Relaxed structures from a DFT study of WCl5 adsorbed on Si-terminated tetragonal WSi2(112) precovered with 7.2 H per nm²

They can include metastable forms and reference structures, such as a clean host or a free molecule. Learned potentials proposed many of the starting structures, and made any amorphous part.

A slab (Cl5H9Si60W25, net moment 0.3 μB), relaxed in rev-vdW-DF2 with the first 48 atoms held:
99
Lattice="12.8777 0 0 -3.2607 9.6582 0 0 0 27.5" pbc="T T F"
Si 3.079 3.092 6
Si 9.518 3.092 6
Si -0.154 6.311 6
Si 6.285 6.311 6
Si 3.051 9.531 6
Si 9.49 9.531 6
Si 5.51 2.3 6.67
Si 11.949 2.3 6.67
Si 2.276 5.519 6.67
Si 8.715 5.519 6.67
Si -0.957 8.739 6.67
Si 5.482 8.739 6.67
W 1.479 1.485 7.322
W 7.918 1.485 7.322
W 4.685 4.705 7.322
W 11.124 4.705 7.322
W 1.451 7.924 7.322
W 7.89 7.924 7.322
Si 3.887 0.671 7.973
Si 10.326 0.671 7.973
Si 0.654 3.89 7.973
Si 7.093 3.89 7.973
Si 3.86 7.109 7.973
Si 10.299 7.109 7.973
Si 3.085 3.098 8.643
Si 9.524 3.098 8.643
Si -0.148 6.317 8.643
Si 6.29 6.317 8.643
Si 3.057 9.537 8.643
Si 9.496 9.537 8.643
W 5.493 2.283 9.294
W 11.932 2.283 9.294
W 2.26 5.503 9.294
W 8.699 5.503 9.294
W -0.973 8.722 9.294
W 5.465 8.722 9.294
Si 1.462 1.468 9.946
Si 7.901 1.468 9.946
Si 4.668 4.688 9.946
Si 11.107 4.688 9.946
Si 1.435 7.907 9.946
Si 7.874 7.907 9.946
Si 3.893 0.676 10.616
Si 10.332 0.676 10.616
Si 0.66 3.896 10.616
Si 7.099 3.896 10.616
Si 3.866 7.115 10.616
Si 10.304 7.115 10.616
W 3.071 3.092 11.271
W 9.515 3.083 11.278
W -0.14 6.303 11.285
W 6.275 6.303 11.268
W 3.05 9.528 11.274
W 9.484 9.55 11.266
Si 5.514 2.292 11.899
Si 11.934 2.3 11.906
Si 2.271 5.493 11.929
Si 8.696 5.524 11.906
Si -0.977 8.733 11.917
Si 5.489 8.73 11.903
Si 11.113 4.692 12.642
Si 1.489 7.965 12.618
Si 1.454 1.452 12.775
Si 7.879 1.47 12.843
Si 4.665 4.703 12.798
Si 7.863 7.881 12.842
W 3.898 0.702 13.192
W 10.343 0.692 13.214
W 7.106 3.907 13.214
W 3.893 7.13 13.192
W 10.342 7.111 13.158
W 0.663 3.929 13.251
Si 3.032 3.106 13.858
Si 9.544 3.092 13.885
Si 6.295 6.31 13.887
Si 9.496 9.422 13.875
Si 2.972 9.517 13.976
Si -0.663 2.071 14.507
Si 5.346 2.519 14.509
Si 8.907 5.438 14.517
Si -0.65 5.874 14.492
Si 1.927 5.982 14.468
Si -0.548 8.423 14.458
Si 5.331 8.939 14.502
H 10.218 0.374 14.934
H 3.428 0.575 14.888
H 6.954 3.63 14.941
H 3.657 6.729 14.897
H 0.497 3.619 14.961
H 12.124 2.069 16.002
H 5.313 2.431 16.004
H 8.746 5.46 16.01
H 5.332 8.837 15.996
W 0.55 7.059 16.386
Cl 2.207 8.708 16.452
Cl 2.255 5.298 16.647
Cl -1.231 8.731 16.643
Cl -1.182 5.261 16.69
Cl 0.544 7.057 18.759

A slab (Cl5H9Si60W25, net moment 1.5 μB), relaxed in rev-vdW-DF2 with the first 48 atoms held:
99
Lattice="12.8777 0 0 -3.2607 9.6582 0 0 0 27.5" pbc="T T F"
Si 3.079 3.092 6
Si 9.518 3.092 6
Si -0.154 6.311 6
Si 6.285 6.311 6
Si 3.051 9.531 6
Si 9.49 9.531 6
Si 5.51 2.3 6.67
Si 11.949 2.3 6.67
Si 2.276 5.519 6.67
Si 8.715 5.519 6.67
Si -0.957 8.739 6.67
Si 5.482 8.739 6.67
W 1.479 1.485 7.322
W 7.918 1.485 7.322
W 4.685 4.705 7.322
W 11.124 4.705 7.322
W 1.451 7.924 7.322
W 7.89 7.924 7.322
Si 3.887 0.671 7.973
Si 10.326 0.671 7.973
Si 0.654 3.89 7.973
Si 7.093 3.89 7.973
Si 3.86 7.109 7.973
Si 10.299 7.109 7.973
Si 3.085 3.098 8.643
Si 9.524 3.098 8.643
Si -0.148 6.317 8.643
Si 6.29 6.317 8.643
Si 3.057 9.537 8.643
Si 9.496 9.537 8.643
W 5.493 2.283 9.294
W 11.932 2.283 9.294
W 2.26 5.503 9.294
W 8.699 5.503 9.294
W -0.973 8.722 9.294
W 5.465 8.722 9.294
Si 1.462 1.468 9.946
Si 7.901 1.468 9.946
Si 4.668 4.688 9.946
Si 11.107 4.688 9.946
Si 1.435 7.907 9.946
Si 7.874 7.907 9.946
Si 3.893 0.676 10.616
Si 10.332 0.676 10.616
Si 0.66 3.896 10.616
Si 7.099 3.896 10.616
Si 3.866 7.115 10.616
Si 10.304 7.115 10.616
W 3.069 3.095 11.263
W 9.517 3.092 11.289
W -0.146 6.307 11.34
W 6.284 6.308 11.284
W 3.06 9.52 11.264
W 9.482 9.533 11.278
Si 5.511 2.303 11.886
Si 11.938 2.299 11.904
Si 2.298 5.48 11.901
Si 8.697 5.519 11.904
Si -0.974 8.736 11.895
Si 5.464 8.746 11.894
Si 1.481 7.952 12.645
Si 11.115 4.663 12.732
Si 1.481 1.457 12.764
Si 4.643 4.661 12.849
Si 7.872 7.899 12.777
Si 7.869 1.429 12.857
W 3.905 0.679 13.117
W 10.337 0.692 13.222
W 0.689 3.908 13.23
W 7.102 3.899 13.222
W 3.879 7.123 13.208
W 10.32 7.144 13.228
Si 3.076 3.023 13.888
Si 9.527 3.037 13.88
Si 6.306 6.276 13.874
Si 9.492 9.468 13.861
Si 2.988 9.475 13.971
Si -0.327 6.153 14.07
Si -0.619 2.08 14.52
Si 5.556 2.248 14.496
Si 8.975 5.324 14.52
Si 2.097 5.815 14.505
Si -0.628 8.605 14.502
Si 5.644 8.616 14.501
H 10.244 0.384 14.946
H 0.376 3.7 14.939
H 3.824 6.777 14.927
H 10.066 6.861 14.938
H 6.996 3.643 14.951
H 12.126 2.081 16.011
H 5.488 2.236 15.994
H 8.792 5.359 16.003
H 5.531 8.61 15.995
W 0.629 7.084 16.395
Cl 2.299 8.763 16.437
Cl -1.056 5.396 16.64
Cl 2.368 5.317 16.657
Cl -1.117 8.834 16.666
Cl 0.686 7.127 18.742

A slab (Cl5H9Si60W25, net moment 0.4 μB), relaxed in rev-vdW-DF2 with the first 48 atoms held:
99
Lattice="12.8777 0 0 -3.2607 9.6582 0 0 0 27.5" pbc="T T F"
Si 3.079 3.092 6
Si 9.518 3.092 6
Si -0.154 6.311 6
Si 6.285 6.311 6
Si 3.051 9.531 6
Si 9.49 9.531 6
Si 5.51 2.3 6.67
Si 11.949 2.3 6.67
Si 2.276 5.519 6.67
Si 8.715 5.519 6.67
Si -0.957 8.739 6.67
Si 5.482 8.739 6.67
W 1.479 1.485 7.322
W 7.918 1.485 7.322
W 4.685 4.705 7.322
W 11.124 4.705 7.322
W 1.451 7.924 7.322
W 7.89 7.924 7.322
Si 3.887 0.671 7.973
Si 10.326 0.671 7.973
Si 0.654 3.89 7.973
Si 7.093 3.89 7.973
Si 3.86 7.109 7.973
Si 10.299 7.109 7.973
Si 3.085 3.098 8.643
Si 9.524 3.098 8.643
Si -0.148 6.317 8.643
Si 6.29 6.317 8.643
Si 3.057 9.537 8.643
Si 9.496 9.537 8.643
W 5.493 2.283 9.294
W 11.932 2.283 9.294
W 2.26 5.503 9.294
W 8.699 5.503 9.294
W -0.973 8.722 9.294
W 5.465 8.722 9.294
Si 1.462 1.468 9.946
Si 7.901 1.468 9.946
Si 4.668 4.688 9.946
Si 11.107 4.688 9.946
Si 1.435 7.907 9.946
Si 7.874 7.907 9.946
Si 3.893 0.676 10.616
Si 10.332 0.676 10.616
Si 0.66 3.896 10.616
Si 7.099 3.896 10.616
Si 3.866 7.115 10.616
Si 10.304 7.115 10.616
W 3.061 3.09 11.27
W 9.53 3.088 11.278
W -0.155 6.31 11.307
W 6.28 6.323 11.269
W 3.051 9.523 11.275
W 9.489 9.529 11.278
Si 5.504 2.291 11.885
Si 11.931 2.301 11.912
Si 2.275 5.492 11.929
Si 8.709 5.527 11.894
Si -0.981 8.729 11.923
Si 5.487 8.728 11.905
Si 1.491 7.955 12.626
Si 1.476 1.468 12.75
Si 11.11 4.675 12.692
Si 7.867 1.47 12.822
Si 4.66 4.684 12.801
Si 7.85 7.899 12.806
W 7.095 3.896 13.113
W 3.906 0.706 13.195
W 10.332 0.693 13.217
W 3.906 7.127 13.205
W 0.676 3.917 13.25
W 10.323 7.12 13.256
Si 3.052 3.094 13.87
Si 9.472 3.082 13.892
Si 6.28 6.261 13.875
Si 9.495 9.463 13.854
Si 2.958 9.513 13.981
Si -0.652 2.063 14.519
Si 5.417 2.512 14.5
Si 8.723 5.477 14.506
Si -0.575 5.878 14.46
Si 1.983 5.952 14.48
Si -0.515 8.432 14.476
Si 5.296 8.991 14.504
H 10.27 0.358 14.934
H 3.406 0.548 14.884
H 3.67 6.758 14.914
H 0.492 3.615 14.962
H 10.011 6.981 14.967
H 12.102 2.081 16.011
H 5.382 2.45 16.005
H 8.649 5.469 16.001
H 5.32 8.87 15.998
W 0.574 7.038 16.381
Cl 2.219 8.709 16.456
Cl -1.196 8.736 16.649
Cl -1.179 5.262 16.668
Cl 2.289 5.283 16.651
Cl 0.561 7.022 18.751

A slab (Cl5H9Si60W25, net moment 1.2 μB), relaxed in rev-vdW-DF2 with the first 48 atoms held:
99
Lattice="12.8777 0 0 -3.2607 9.6582 0 0 0 27.5" pbc="T T F"
Si 3.079 3.092 6
Si 9.518 3.092 6
Si -0.154 6.311 6
Si 6.285 6.311 6
Si 3.051 9.531 6
Si 9.49 9.531 6
Si 5.51 2.3 6.67
Si 11.949 2.3 6.67
Si 2.276 5.519 6.67
Si 8.715 5.519 6.67
Si -0.957 8.739 6.67
Si 5.482 8.739 6.67
W 1.479 1.485 7.322
W 7.918 1.485 7.322
W 4.685 4.705 7.322
W 11.124 4.705 7.322
W 1.451 7.924 7.322
W 7.89 7.924 7.322
Si 3.887 0.671 7.973
Si 10.326 0.671 7.973
Si 0.654 3.89 7.973
Si 7.093 3.89 7.973
Si 3.86 7.109 7.973
Si 10.299 7.109 7.973
Si 3.085 3.098 8.643
Si 9.524 3.098 8.643
Si -0.148 6.317 8.643
Si 6.29 6.317 8.643
Si 3.057 9.537 8.643
Si 9.496 9.537 8.643
W 5.493 2.283 9.294
W 11.932 2.283 9.294
W 2.26 5.503 9.294
W 8.699 5.503 9.294
W -0.973 8.722 9.294
W 5.465 8.722 9.294
Si 1.462 1.468 9.946
Si 7.901 1.468 9.946
Si 4.668 4.688 9.946
Si 11.107 4.688 9.946
Si 1.435 7.907 9.946
Si 7.874 7.907 9.946
Si 3.893 0.676 10.616
Si 10.332 0.676 10.616
Si 0.66 3.896 10.616
Si 7.099 3.896 10.616
Si 3.866 7.115 10.616
Si 10.304 7.115 10.616
W 3.093 3.103 11.271
W 9.513 3.085 11.279
W -0.144 6.315 11.264
W 6.28 6.312 11.287
W 3.069 9.524 11.275
W 9.476 9.541 11.274
Si 5.51 2.304 11.892
Si 11.942 2.291 11.887
Si 2.278 5.516 11.889
Si 8.704 5.516 11.893
Si -0.954 8.735 11.879
Si 5.468 8.742 11.906
Si 11.12 4.687 12.75
Si 1.458 1.465 12.784
Si 7.906 1.451 12.813
Si 4.663 4.675 12.812
Si 1.415 7.901 12.801
Si 7.899 7.901 12.773
W 3.894 0.683 13.126
W 0.668 3.903 13.126
W 10.328 7.13 13.132
W 10.359 0.697 13.245
W 7.119 3.909 13.241
W 3.865 7.125 13.232
Si 3.054 3.043 13.893
Si 9.541 3.069 13.872
Si -0.197 6.27 13.884
Si 6.309 6.256 13.884
Si 3.02 9.496 13.884
Si 9.506 9.483 13.89
Si 5.633 2.186 14.503
Si -0.757 2.285 14.513
Si 9.014 5.412 14.509
Si 2.265 5.524 14.492
Si 5.747 8.543 14.522
Si -0.9 8.771 14.497
H 10.117 0.462 14.965
H 6.997 3.635 14.965
H 3.785 6.87 14.959
H 5.55 2.166 15.996
H 12.026 2.231 16.016
H 8.923 5.395 16.005
H 2.202 5.506 15.989
H 5.601 8.553 16.013
H -0.935 8.709 16.002
Cl 4.998 5.226 17.045
Cl 8.201 3.191 17.82
Cl 7.735 6.394 18.254
W 6.483 4.447 18.559
Cl 5.18 2.535 18.822
Cl 6.267 4.917 20.741

A slab (H9Si60W24), relaxed in rev-vdW-DF2 with the first 48 atoms held:
93
Lattice="12.8777 0 0 -3.2607 9.6582 0 0 0 27.5" pbc="T T F"
Si 3.079 3.092 6
Si 9.518 3.092 6
Si -0.154 6.311 6
Si 6.285 6.311 6
Si 3.051 9.531 6
Si 9.49 9.531 6
Si 5.51 2.3 6.67
Si 11.949 2.3 6.67
Si 2.276 5.519 6.67
Si 8.715 5.519 6.67
Si -0.957 8.739 6.67
Si 5.482 8.739 6.67
W 1.479 1.485 7.322
W 7.918 1.485 7.322
W 4.685 4.705 7.322
W 11.124 4.705 7.322
W 1.451 7.924 7.322
W 7.89 7.924 7.322
Si 3.887 0.671 7.973
Si 10.326 0.671 7.973
Si 0.654 3.89 7.973
Si 7.093 3.89 7.973
Si 3.86 7.109 7.973
Si 10.299 7.109 7.973
Si 3.085 3.098 8.643
Si 9.524 3.098 8.643
Si -0.148 6.317 8.643
Si 6.29 6.317 8.643
Si 3.057 9.537 8.643
Si 9.496 9.537 8.643
W 5.493 2.283 9.294
W 11.932 2.283 9.294
W 2.26 5.503 9.294
W 8.699 5.503 9.294
W -0.973 8.722 9.294
W 5.465 8.722 9.294
Si 1.462 1.468 9.946
Si 7.901 1.468 9.946
Si 4.668 4.688 9.946
Si 11.107 4.688 9.946
Si 1.435 7.907 9.946
Si 7.874 7.907 9.946
Si 3.893 0.676 10.616
Si 10.332 0.676 10.616
Si 0.66 3.896 10.616
Si 7.099 3.896 10.616
Si 3.866 7.115 10.616
Si 10.304 7.115 10.616
W 3.071 3.098 11.326
W 9.517 3.086 11.302
W -0.164 6.295 11.299
W 6.279 6.302 11.308
W 3.055 9.517 11.301
W 9.482 9.523 11.3
Si 2.228 5.547 11.828
Si 5.511 2.285 11.892
Si 11.935 2.295 11.892
Si 8.712 5.517 11.891
Si -0.977 8.735 11.879
Si 5.479 8.737 11.886
Si 1.46 1.438 12.735
Si 4.75 4.662 12.698
Si 1.461 7.885 12.732
Si 7.914 1.446 12.785
Si 11.115 4.674 12.772
Si 7.894 7.896 12.783
W 3.92 0.689 13.173
W 10.337 0.684 13.232
W 0.668 3.898 13.244
W 7.115 3.902 13.238
W 3.889 7.146 13.227
W 10.323 7.128 13.244
Si 9.541 3.035 13.89
Si -0.145 6.227 13.913
Si 6.319 6.264 13.898
Si 3.044 9.466 13.901
Si 9.505 9.479 13.896
Si 3.065 2.901 13.956
Si 2.734 5.193 14.175
Si -0.565 8.555 14.355
Si -0.68 2.108 14.515
Si 5.818 2.086 14.515
Si 8.978 5.337 14.514
Si 5.739 8.564 14.514
H 10.238 0.424 14.962
H 0.601 3.61 14.973
H 7.017 3.648 14.969
H 3.653 6.672 14.964
H 10.235 6.847 14.975
H 5.663 2.097 16.008
H 12.054 2.127 16.007
H 8.841 5.343 16.007
H 5.602 8.568 16.008
